DFT results

| Formula | Space group | Case | Functional | Result |
|---|---|---|---|---|
| cubic Ti6Al2O | Fm-3m, cubic | in the Ti6In2O lattice | r²SCAN | average nearest-neighbor distance 2.339 Å; ⟨d⟩ from the Al site to its 12 NNs 2.950 Å |
| CdZn4S2Se3 | R3m | +2.4% biaxial strain in the (0001) plane, other dimensions held | HSE06 | average nearest-neighbor distance 2.444 Å; d_min(Zn–first shell) 2.361 Å; largest Zn–ligand distance in the first coordination shell 2.510 Å |
| orthorhombic La4RhLi3 | Pmm2, orthorhombic | in the La4RhCu3 lattice | PBEsol | average nearest-neighbor distance 2.712 Å; mean radius of the first coordination shell around the lithium site 2.821 Å |
| monoclinic Y4SnSbS2 | P2/m, monoclinic | -2.4% biaxial strain parallel to (010), zero out-of-plane strain | r²SCAN | average nearest-neighbor distance 2.841 Å; d_min(S–first shell) 2.793 Å; largest S–ligand distance in the first coordination shell 2.856 Å |
| MgPbZn2Te4 | Amm2 | on the lattice of MgCdZn2Te4 | HSE06 | average nearest-neighbor distance 2.682 Å; ⟨d⟩ from the Pb site to its 4 NNs 2.991 Å |
| rhombohedral BeHgZn2Se4 | R3m, rhombohedral | uniaxially strained by +3% along [0001], zero transverse strain | r²SCAN | average nearest-neighbor distance 2.431 Å; d_min(Be–first shell) 2.252 Å; largest Be–ligand distance in the first coordination shell 2.402 Å |
| V4N | Pm-3m | +1% biaxial strain in the (110) plane, other dimensions held | r²SCAN | average nearest-neighbor distance 2.126 Å; d_min(V–first shell) 1.964 Å; largest V–ligand distance in the first coordination shell 2.792 Å |
| NbPt3 | Pmmn | +1% biaxial strain in the (001) plane, other dimensions held | r²SCAN | average nearest-neighbor distance 2.793 Å; d_min(Pt–first shell) 2.793 Å; largest Pt–ligand distance in the first coordination shell 2.857 Å |
| tetragonal Nb4N3 | - | under +4.5% shear between [001] and [100] | r²SCAN | average nearest-neighbor distance 2.173 Å; d_min(Nb–first shell) 2.154 Å; largest Nb–ligand distance in the first coordination shell 2.231 Å |
| monoclinic tungsten pentoxide (W2O5) | C2/c, monoclinic | -3% biaxial strain parallel to (001), zero out-of-plane strain | r²SCAN | average nearest-neighbor distance 1.871 Å; d_min(W–first shell) 1.842 Å; largest W–ligand distance in the first coordination shell 2.076 Å |
| tetragonal platinum(II) sulfide (PtS) | P4_2/m, tetragonal | under +0.75% shear between [100] and [001] | HSE06 | average nearest-neighbor distance 2.317 Å; d_min(S–first shell) 2.304 Å; largest S–ligand distance in the first coordination shell 2.346 Å |
| TiCuB | P-3m1 | +3% biaxial strain in the (0001) plane, other dimensions held | r²SCAN | average nearest-neighbor distance 2.212 Å; d_min(B–first shell) 1.776 Å; largest B–ligand distance in the first coordination shell 1.776 Å |